Calculated properties

andalusite (Al2SiO5), F(O) center, Wyckoff position 4g (0.08, 0.14, 0) by r²SCAN with HSE06 band edges (remark: further charges may be stable) -> unpaired electrons (charge +1) 0.00, unpaired electrons (charge 0) 1
monoclinic AgSnO(AsO4) (space group C2/c, #15), Sn(Ag) center by HSE06 (remark: further charges may be stable) -> transition level above valence band (+1/0) 2.25 eV, transition level below conduction band (+1/0) 0.04 eV
cubic V8C7 (vanadium carbide) (space group P4332, #212), dilute Sr(V) center by r2SCAN -> heat of solution at saturation 6.02 eV, change of volume 12.7 Å³ per solute atom
rhombohedral CdGaSbS (space group R3m, #160), v(Sb) center by r²SCAN+rVV10 with HSE06 band edges (remark: further charges may be stable) -> zero phonon line (electron capture at charge +1) 0.55 eV, relaxation energy (electron capture at charge +1) 0.57 eV, mean phonon energy (electron capture at charge +1) 11 meV, lower bound on the Huang Rhys factor (electron capture at charge +1) 50.4, classical barrier to nonradiative capture (electron capture at charge +1) 0.00 eV